{"compound": "CuTl2P", "space_group": "R3m", "method": "optB86b-vdW", "mass density [g cm⁻³]": 8.58, "N(EF) [per eV per atom]": 0.26}
{"compound": "indium orthovanadate-V", "method": "r2SCAN+rVV10", "mass density [g cm⁻³]": 5.85, "energy relative to competing phases [meV per atom]": 29, "E_coh [eV atom⁻¹]": 5.45, "experimental value": "InVO4 (phase not stated): density = 4.61 g/cm³ (crystalline phase)"}
{"compound": "Y4InN3", "space_group": "P63/mmc", "method": "r2SCAN", "mass density [g cm⁻³]": 5.95, "energy relative to competing phases [meV per atom]": 31, "E_coh [eV atom⁻¹]": 5.75, "N(EF) [per eV per atom]": 0.23}
{"compound": "B2 AuCd", "space_group": "Pm-3m", "method": "r2SCAN", "mass density [g cm⁻³]": 13.64, "energy relative to competing phases [meV per atom]": 5, "E_coh [eV atom⁻¹]": 2.46, "N(EF) [per eV per atom]": 0.24, "experimental value": "AuCd (trigonal, P31m): density = 14.02 g/cm³ (298 K, X-ray density, X-ray diffraction)"}
{"compound": "monoclinic HgCd₂Te₃", "space_group": "Cc, #9", "method": "r2SCAN", "mass density [g cm⁻³]": 6.34, "energy relative to competing phases [meV per atom]": 4, "E_coh [eV atom⁻¹]": 2.01}
{"compound": "cubic Y₃In₂Ga₃O₁₂", "space_group": "Ia-3d, #230", "method": "r2SCAN", "mass density [g cm⁻³]": 5.98, "energy relative to competing phases [meV per atom]": -9, "E_coh [eV atom⁻¹]": 5.73}
{"compound": "monoclinic HgIn₂Se₃", "space_group": "C2/m, #12", "method": "r2SCAN+rVV10", "mass density [g cm⁻³]": 5.91, "energy relative to competing phases [meV per atom]": 56, "E_coh [eV atom⁻¹]": 2.86}
{"compound": "orthorhombic ScInS₃", "space_group": "Cmc2₁, #36", "method": "optB86b-vdW", "mass density [g cm⁻³]": 3.66, "energy relative to competing phases [meV per atom]": 51}
{"compound": "ReSi", "space_group": "P213", "method": "r2SCAN", "mass density [g cm⁻³]": 13.13, "energy relative to competing phases [meV per atom]": 52, "E_coh [eV atom⁻¹]": 6.40, "N(EF) [per eV per atom]": 0.62, "experimental value": "density = 13.08 g/cm³ (cubic)"}
{"compound": "VS2I2", "space_group": "P-1", "method": "r2SCAN+rVV10", "mass density [g cm⁻³]": 4.44, "energy relative to competing phases [meV per atom]": 44, "E_coh [eV atom⁻¹]": 3.40}
{"compound": "orthorhombic CaMgBi", "space_group": "Pnma, #62", "method": "r2SCAN+rVV10", "mass density [g cm⁻³]": 5.31, "energy relative to competing phases [meV per atom]": 135, "E_coh [eV atom⁻¹]": 2.81, "N(EF) [per eV per atom]": 0.41}
{"compound": "scheelite-type strontium molybdate(VI)", "space_group": "I4₁/a, #88", "method": "r2SCAN+U", "mass density [g cm⁻³]": 4.69, "energy relative to competing phases [meV per atom]": -251, "experimental value": "density = 4.701 g/cm³ (tetragonal, 298 K)"}
{"compound": "orthorhombic Sc₃RhZn₂", "space_group": "Cmmm, #65", "method": "r2SCAN", "mass density [g cm⁻³]": 5.72, "energy relative to competing phases [meV per atom]": 11, "N(EF) [per eV per atom]": 0.58}
{"compound": "orthorhombic Ag₅Au₃", "space_group": "Cmmm, #65", "method": "r2SCAN", "mass density [g cm⁻³]": 13.51, "energy relative to competing phases [meV per atom]": 3, "E_coh [eV atom⁻¹]": 3.14, "N(EF) [per eV per atom]": 0.24}
{"compound": "triclinic Ta₂S₉", "space_group": "P-1, #2", "method": "r2SCAN+rVV10", "mass density [g cm⁻³]": 4.41, "energy relative to competing phases [meV per atom]": 69, "E_coh [eV atom⁻¹]": 4.67}
{"compound": "tetragonal LiPt₃Be₂", "space_group": "P4/mmm, #123", "method": "r2SCAN", "mass density [g cm⁻³]": 14.55, "energy relative to competing phases [meV per atom]": 21, "E_coh [eV atom⁻¹]": 5.12, "N(EF) [per eV per atom]": 0.14}
{"compound": "orthorhombic Zr₃Ga₅", "space_group": "Cmcm, #63", "method": "r2SCAN", "mass density [g cm⁻³]": 7.28, "energy relative to competing phases [meV per atom]": -4, "E_coh [eV atom⁻¹]": 4.58, "N(EF) [per eV per atom]": 0.34}
{"compound": "rhombohedral LuCuO₂", "space_group": "R-3m, #166", "method": "r2SCAN", "mass density [g cm⁻³]": 7.76, "energy relative to competing phases [meV per atom]": 31, "E_coh [eV atom⁻¹]": 6.05}
{"compound": "orthorhombic Y₃Ga₁₁", "space_group": "Immm, #71", "method": "r2SCAN", "mass density [g cm⁻³]": 6.48, "energy relative to competing phases [meV per atom]": 44, "E_coh [eV atom⁻¹]": 3.58, "N(EF) [per eV per atom]": 0.25}
{"compound": "As2Te3", "space_group": "Pnma", "method": "r2SCAN+rVV10", "mass density [g cm⁻³]": 5.46, "energy relative to competing phases [meV per atom]": 49, "E_coh [eV atom⁻¹]": 2.68, "experimental value": "As2Te3 (C2/m): cohesive energy = 2.64 eV per atom (heats of formation); As2Te3 (monoclinic, C2/m): density = 6 g/cm³ (single crystal, 293 K)"}
{"compound": "Ta2Mo2O11", "space_group": "R-3m", "method": "r2SCAN+D4", "mass density [g cm⁻³]": 5.23, "energy relative to competing phases [meV per atom]": 1}
{"compound": "tetragonal Hf₂MoGe₂", "space_group": "P4/mbm, #127", "method": "r2SCAN", "mass density [g cm⁻³]": 11.45, "energy relative to competing phases [meV per atom]": -2, "E_coh [eV atom⁻¹]": 5.89, "N(EF) [per eV per atom]": 0.269}
{"compound": "Sc4S3", "space_group": "I-43d", "method": "r2SCAN", "mass density [g cm⁻³]": 3.90, "energy relative to competing phases [meV per atom]": 185, "E_coh [eV atom⁻¹]": 5.19, "N(EF) [per eV per atom]": 0.28}
{"compound": "monoclinic Sn₂O(PO₄)₂", "space_group": "C2/m, #12", "method": "r2SCAN", "mass density [g cm⁻³]": 4.58, "energy relative to competing phases [meV per atom]": 13, "E_coh [eV atom⁻¹]": 5.13}
{"compound": "cubic Li₂Fe₃F₈", "space_group": "P4₃32, #212", "method": "r2SCAN+U", "mass density [g cm⁻³]": 3.58, "energy relative to competing phases [meV per atom]": 43}
{"compound": "tetragonal PrPd₂O₄", "space_group": "I4₁/a, #88", "method": "r2SCAN", "mass density [g cm⁻³]": 7.78, "energy relative to competing phases [meV per atom]": -37, "N(EF) [per eV per atom]": 0.55}
{"compound": "wurtz-kesterite Ag₂ZnSiS₄", "method": "r2SCAN", "mass density [g cm⁻³]": 4.36, "energy relative to competing phases [meV per atom]": -15, "E_coh [eV atom⁻¹]": 3.58, "experimental value": "density = 4.366 g/cm³ (monoclinic, calculated from X-ray cell)"}
{"compound": "1T-ZrSe2", "space_group": "P-3m1", "method": "r2SCAN+rVV10", "mass density [g cm⁻³]": 5.38, "energy relative to competing phases [meV per atom]": -127, "E_coh [eV atom⁻¹]": 5.36, "experimental value": "density = 5.47 g/cm³, cohesive energy = 5.09 eV per atom (heats of formation)"}
{"compound": "trilayer nickelate La-438", "method": "r2SCAN+U", "mass density [g cm⁻³]": 6.87, "energy relative to competing phases [meV per atom]": 122}
{"compound": "monoclinic Cu₂Ta₂O₇", "space_group": "C2/c, #15", "method": "r2SCAN+U", "mass density [g cm⁻³]": 6.69, "energy relative to competing phases [meV per atom]": 107}
{"compound": "orthorhombic Zn₂VN₃", "space_group": "Cmc2₁, #36", "method": "r2SCAN", "mass density [g cm⁻³]": 5.40, "energy relative to competing phases [meV per atom]": -125, "E_coh [eV atom⁻¹]": 4.26}
{"compound": "triclinic Ag₂CrF₈", "space_group": "P-1, #2", "method": "r2SCAN", "mass density [g cm⁻³]": 4.44, "energy relative to competing phases [meV per atom]": 25, "E_coh [eV atom⁻¹]": 3.43}